With r2SCAN+U, we obtain for Li4 Mo3 O8 [C2] a formation energy of -2.08 eV per atom.